At the DFT (PBEsol) level, monoclinic yttrium scandium aluminum oxide Y3ScAl4O12 (Pm, No. 6) (remark: doubtful) shows a m_e* of 4.14 mₑ.

At the DFT (PBEsol) level, trigonal strontium platinum tungsten oxide SrPtWO6 (P312, No. 149) shows a bulk modulus K of 100 GPa.